Simulation summary

* Mg3CdSe4 in P-43m, P substituting for Se, 1 in 16: optB88-vdW (remark: doubtful: it includes the strain energy of another functional's geometry) substitution energy 2.75 eV
* SrPtAl2 in R-3m, (10-10) surface, 9.9 Å film: SOGGA density of states within about 0.2 eV of the Fermi level 0.568 states/eV per atom
* Ti7Al in Fm-3m, Ga atom occupying an Al lattice site, site fraction 1/4: PET-OMat-S (machine-learned potential) substitution energy -0.17 eV
* Ca3TaN3 in Cmcm, (001) surface, 12.7 Å thick film: HISS theoretical smallest direct gap 0.793 eV
* cotunnite HfO2 in Pnma, Au atom occupying a Hf lattice site, site fraction 1/8: r2SCAN (remark: doubtful: two programs disagree under PBEsol) substitution energy 13.04 eV
* Ti2VMo2, (0001) film, about 14 Å thick (on the ordered crystal's own axes), with Nb for the outermost Ti: HSE06 density of states within about 0.2 eV of the Fermi level 0.852 states/eV per atom
* Rh3In4 in R-3m, (0001) surface, 14.5 Å thick film: HSE06 (remark: doubtful) work function 4.21 eV
* BaSrPd2P2 in P-3m1, (11-20) surface, 8.3 Å thick film: r2SCAN work function 3.30 eV